Simulation summary

Al₃Ni₂ (P3̄m1, trigonal), Fᵢ migration | RPBE on rescaled r2SCAN geometries (remark: not checked against measurements; the barrier within one plane is at rougher settings; one hop wasn't confirmed by a DFT saddle, so a barrier may be higher; reaching this path from the most stable site may cost more) | migration energy E_m within the (001) plane excluding ZPE: 0.98 eV | activation energy for migration in the (001) plane including r2SCAN zero-point energy: 0.95 eV
AlTi₂C (P6₃/mmc, hexagonal), Clᵢ migration | PBEsol on rescaled r2SCAN geometries (remark: not checked against measurements; a lower path may have been missed) | migration energy E_m within the (001) plane excluding ZPE: 1.02 eV | activation energy for migration in the (001) plane including r2SCAN zero-point energy: 1.00 eV
WSi₂ (I4/mmm, tetragonal), Nᵢ migration | PBEsol on rescaled r2SCAN geometries (remark: not checked against measurements) | migration energy E_m within the (001) plane excluding ZPE: 0.93 eV | activation energy for migration in the (001) plane including r2SCAN zero-point energy: 0.90 eV
V₂N (P3̄1m, trigonal), Oᵢ migration | PBEsol on rescaled r2SCAN geometries (remark: not checked against measurements) | migration energy E_m within the (001) plane excluding ZPE: 1.75 eV | activation energy for migration in the (001) plane including r2SCAN zero-point energy: 1.73 eV